Simulation summary

Task: estimate the DFT (r2SCAN) result for MnBeZn2O4 (space group I-42m, No. 121).
Answer: mean atomic volume 11 Å³ per atom

Task: estimate the PET-MAD-S 1.6 (machine-learned potential) result for CuInSiSe4 (space group I-4) (remark: without LO-TO splitting).
Answer: highest phonon wavenumber at q = 0 (without LO–TO splitting) 409 1/cm

Task: estimate the MACE-MPA-0 (machine-learned potential) result for Na2TlInBr4 (space group P2/m) (+3% uniaxial strain along [100], other dimensions held) (remark: without LO-TO splitting).
Answer: highest phonon wavenumber at q = 0 (without LO–TO splitting) 137 1/cm

Q: What does MS2 give for W2TiMoSe8 (space group P3m1, No. 156) (remark: doubtful: the gap is so narrow that the bands may be crossed or inverted)?
A: The calculated smallest valence-to-conduction band gap at the same k-point is 0.763 eV.